According to r²SCAN, Ba1 Ge1 Ti1 (space group P4/nmm) (biaxially strained by +0.8% in the (001) plane) has a mean atomic volume of 33.0 Å^3/atom.
According to r²SCAN, Zn2SeTe (space group R3m) (+1.5% biaxial strain in the (0001) plane) has a mean atomic volume of 25.9 Å^3/atom.